DFT results

Compound & Case & Functional & Remark & Shortest Al–Ru bond length [Å] & Largest bonded Al–Ru distance [Å] & Shortest Al-Al bond distance [Å] & Longest Al–Al bond length [Å] & Interatomic distance of the Al-Cl bond (substrate to adsorbate) [Å] & Interatomic distance of the Al-Si bond (substrate to adsorbate) [Å] \\
\hline
bare RuAl(110) surface & surface Al atom (bonded to 6 Ru and 4 Al, and to Cl and Si of the adsorbate; level with the adsorbate-free surface's top heavy atom) beside reacted SiCl2 (split into ClSi (on Al and Ru) and Cl (on Al and Ru)), coverage = 1.00/nm2 & r²SCAN+rVV10 & other products may be lower & 2.54 & 2.67 & 2.90 & 3.01 & 2.43 & 2.69 \\